DFT results

| crystal | symmetry | system | functional | remark | result |
|---|---|---|---|---|---|
| tetragonal Y$_5$GeS$_4$ | I4/m, No. 87 | - | r²SCAN+rVV10 | - | net spin moment 0.00 μB/atom |
| trigonal LiScTe$_2$ (lithium scandium telluride) | P$\bar{3}$m1, No. 164 | - | HSE | - | calculated VBM–CBM gap 1.19 eV |
| orthorhombic Nd$_3$NSe$_3$ | Pnma, No. 62 | - | the study of doping limits (r²SCAN, against HSE06's band edges) | - | n-type Fermi-level limit below E$_C$ -1.02 eV; E$_F$ − E$_V$ at the p-type doping limit 0.92 eV; doping limit (lesser of n-type and p-type) -1.02 eV |
| orthorhombic Y-Mn-Co compound Y$_2$MnCo$_2$ | Immm, No. 71 | - | r²SCAN | - | E$_f$ -0.08 eV/atom |
| cubic Sc-Ir-Ga compound Sc$_6$Ir$_7$Ga$_{16}$(1 1 0) slab | Fm$\bar{3}$m, No. 225 | - | r²SCAN | - | surface energy γ 1.28 J m⁻² |
| orthorhombic TlBF$_4$ | Pnma, No. 62 | - | DD-RSH-CAM with spin-orbit coupling | - | calculated VBM–CBM gap 8.67 eV |
| cubic SnSi$_{26}$C$_{27}$(1 1 1) slab | F$\bar{4}$3m, No. 216 | - | r²SCAN | may be polar | surface energy γ 3.75 J m⁻² |
| orthorhombic In$_2$MgGeN$_4$ | Pmn2$_1$, No. 31 | - | HSE | - | calculated VBM–CBM gap 2.18 eV |
| Mn16Cr7RhO32 | P-1 | - | HSE | - | average volume per atom 10.9 Å³/atom |
| Mn2TeO6 | P42/mnm | (211) surface | r²SCAN+U | - | surface energy γ 0.99 J m⁻² |
| triclinic CaMg$_8$Zn$_3$Te$_{12}$ (calcium magnesium zinc telluride) | P1, No. 1 | - | r²SCAN+rVV10 | - | theoretical density 4.14 g cm⁻³; energy above the lowest-energy combination of other phases 51 meV per atom; crystal binding energy relative to isolated atoms 3.09 eV/atom |
| tetragonal RbZn$_4$P$_3$ (rubidium zinc phosphide) | P4/mmm, No. 123 | - | G0W0 with the Wannier-Mott model (from r²SCAN) | with the binding by the Wannier-Mott model | calculated optical energy gap from BSE on top of G0W0 1.03 eV |
| LaPd3Pt2 | P6/mmm | (20-21) surface | r²SCAN | - | surface energy γ 1.49 J m⁻² |
| hexagonal Zr-Pb compound Zr$_5$Pb$_3$(0001) slab | P6$_3$/mcm, No. 193 | - | r²SCAN+rVV10 | - | work function Φ 3.38 eV |
| tetragonal La$_4$Bi$_3$Te (lanthanum bismuth telluride) | I4/mmm, No. 139 | - | r²SCAN | - | bulk elastic modulus 53 GPa |
| tetragonal ordered Mg$_{0.2}$Hg$_{0.4}$Cd$_{0.4}$Te | I$\bar{4}$m2, No. 119 | H interstitial (H$_\text{i}$) | r²SCAN+rVV10, against HSE06's band edges | - | deepest defect level measured from the nearest band edge 0.12 eV; donor ionization energy 0.12 eV; acceptor ionization energy ΔE$_A$ from the valence band edge 0.93 eV; formation energy of H_i⁺ at the VBM 0.90 eV |
| Cs2NaSb | P63/mmc | - | r²SCAN+rVV10 | - | net spin moment 0.00 μB/atom |
| Sc2Se2S | C2/m | (010) surface | r²SCAN+rVV10 | - | ionization potential (IP) 5.57 eV |
| trigonal Li$_2$BaTe$_2$ (lithium barium telluride) | P$\bar{3}$m1, No. 164 | - | TASK | - | calculated VBM–CBM gap 3.57 eV |
| trigonal ordered MoTe$_{1.5}$Se$_{0.5}$ | P3m1, No. 156 | - | HSE | - | calculated minimum direct band gap 1.13 eV; calculated fundamental gap including spin–orbit effects 0.94 eV |
| ZrCuSn2 | P4/nmm | - | r²SCAN | - | average volume per atom 20.1 Å³/atom |
| monoclinic AsTeSe$_4$(1 0 0) slab | C2/m, No. 12 | - | r²SCAN+rVV10 | - | surface energy γ 0.19 J m⁻² |
| tetragonal Sr$_4$Ta$_3$O$_{10}$ (strontium tantalum oxide) | I4/mmm, No. 139 | (0 0 1) face | RPBE | - | RPBE ΔE$_{ads}$(*H) -0.57 eV |
| hexagonal SrRh$_6$B$_4$ (strontium rhodium boride) | P6/mmm, No. 191 | - | r²SCAN | - | bulk elastic modulus 194 GPa |
| tetragonal LiZn$_2$GaSe$_4$ (lithium zinc gallium selenide) | I$\bar{4}$2m, No. 121 | - | r²SCAN+rVV10 | - | crystal elongation from the Wulff construction 1.01; ECS flatness 1; fraction of the Wulff shape covered by the predominant {hkl} family 56 %; average surface energy of the equilibrium crystal shape 0.58 J m⁻²; ΔE$_f$ (5 nm particle) -0.826 eV/atom; equilibrium morphology sphericity 0.925 |
| tetragonal ZrPt$_2$Si$_2$ (zirconium platinum silicide) | I4/mmm, No. 139 | (1 0 3) face | r²SCAN | - | work function Φ 4.42 eV |
| D019 Rh$_3$Mo | - | - | r²SCAN | - | bulk elastic modulus 297 GPa |
| trigonal NiBaTeO$_6$ | P312, No. 149 | - | r²SCAN | - | theoretical density 5.40 g cm⁻³; energy above the lowest-energy combination of other phases -39 meV per atom; crystal binding energy relative to isolated atoms 4.53 eV/atom |
| monoclinic Ba$_5$SrO$_6$ (barium strontium oxide) | C2/m, No. 12 | - | r²SCAN+rVV10 | - | theoretical density 5.93 g cm⁻³; energy above the lowest-energy combination of other phases 12 meV per atom; crystal binding energy relative to isolated atoms 5.37 eV/atom |
| B19 IrMo(1 0 1) slab | - | - | DFT-LDA | - | surface energy γ 3.59 J m⁻² |
| tetragonal Ca$_3$UN$_4$ (calcium uranium nitride) | I4/mmm, No. 139 | - | HSE | - | calculated minimum direct band gap 2.52 eV; calculated fundamental gap including spin–orbit effects 2.16 eV; theoretical density 5.87 g cm⁻³; energy above the lowest-energy combination of other phases -90 meV per atom |
| monoclinic Nb$_4$CrCu$_8$Y$_3$Sr$_8$O$_{32}$ | Cm, No. 8 | - | r²SCAN+U | - | theoretical density 5.81 g cm⁻³ |